Crystal, System, Method, Remark, E_B(C 1s) − E_B(C 1s of C bonded to 3 H and one N in gaseous TEMAH) [eV]
"SiO2(101) (α-cristobalite, single SiOH: 4.9 nm⁻²)", "C atom (in a molecule with no bond to the surface; bonded to 3 H and N; one of 4 alike) of intact adsorbed Hf(NEtMe)4, surface concentration Γ = 0.61 nm⁻²", PBEsol ΔSCF on r2SCAN+rVV10 geometries, "not checked against measurements; at best metastable, as a reacted form is lower", 0.03